DFT results

When Ca1 La2 Ru1 (C2/m) is calculated with r2SCAN meta-GGA, the abs. cross section per particle volume (small sphere in water, 400–700 nm) is 17 μm²/μm³ and the abs. cross section per particle volume (small sphere in water, 700–1350 nm) is 6.2 μm²/μm³.
When C14H28N2O12Zn (P-1) is calculated with r2SCAN+rVV10 shifted to the HSE06 gap, the n(0) is 1.65, the electronic part of the relative permittivity (εel) is 2.72, the real refractive index (589 nm) is 1.68, the long-wavelength Δn is 0.286, the birefringence (λ = 589 nm) is 0.320 and the Abbe number (νd) is 31.
When Ba8SrGa2 (C2/m) is calculated with r2SCAN meta-GGA, the second-order elastic constant C46 is -1.9 GPa.
We ran HSE06 hybrid DFT on RbAcVS4 (P21/m) and found that its calculated smallest direct gap is 1.90 eV and its calculated band gap including spin-orbit coupling is 1.89 eV.
When SnSO4 (P-1) is calculated with r2SCAN+rVV10, the mean Bader basin volume V_Bader of Sn is 22.1 Å³, the mean Bader basin volume V_Bader of S is 3.5 Å³ and the mean Bader basin volume V_Bader of O is 15.1 Å³.
We ran r2SCAN meta-GGA on Y2ScGa (P4/mmm) and found that its distance between the nearest yttrium and gallium atoms is 3.09 Å and its distance between the nearest yttrium and scandium atoms is 3.46 Å.
We ran r2SCAN+rVV10 on W3MoSe6S2 (P3m1) and found that its formation energy from the elements is -0.7 eV atom⁻¹.
We ran r2SCAN meta-GGA on Ga6 Ru1 Sr2 (P-3m1) and found that its Sr 4d projected DOS at the Fermi level (states/eV per Sr atom) is 0.15, its Ru 4d projected DOS at the Fermi level (states/eV per Ru atom) is 0.70, its Ga 4s projected DOS at the Fermi level (states/eV per Ga atom) is 0.029 and its Ga 4p projected DOS at the Fermi level (states/eV per Ga atom) is 0.24.